Computed values

O adsorbed on monolayer Mo on Ir/Pt(111) / PET-MAD (a learned potential) / adsorption energy of oxygen at a coverage of 1/4 ML -5.61 eV / differential adsorption energy of oxygen on going from 1/4 to 1/2 monolayer -5.36 eV / differential Ead of O (θ from 1/2 to 1 ML) -4.81 eV / vertical vibrational frequency of oxygen at a coverage of 1/4 monolayer 516 1/cm
atomic oxygen on the Cu monolayer supported on Pt/V(110) at a strain of +2% / PET-MAD (a learned potential) / adsorption energy of oxygen at a coverage of 1/4 ML -3.41 eV / differential adsorption energy of oxygen on going from 1/4 to 1/2 monolayer -1.88 eV / differential Ead of O (θ from 1/2 to 1 ML) -0.627 eV / vertical vibrational frequency of oxygen at a coverage of 1/4 monolayer 374 1/cm